Simulation summary

Compound, Symmetry, System, Method, Remark, Defect formation enthalpy ΔHf [eV]
MnBi2Se4, I41/amd, "neutral Se vacancy, 28-atom cell, from the pure elements", PET-OMat-S (machine-learned potential), -, 1.8
B6P2AsSb3, P3m1, "neutral Sb interstitial, 48-atom cell, from the pure elements", PBEsol, -, 6.5
Si15Sn, No. 8, "neutral Si-site vacancy (V_{Si}) (site 11 of 15), 48-atom cell, Sn-rich", PBEsol, doubtful, 1.1
BaO2 (barium dioxide), No. 64, "neutral Ba-site vacancy (V_{Ba}) (site 2 of 2), 24-atom cell, O-rich", r²SCAN+D3(BJ)-ATM, -, 1.3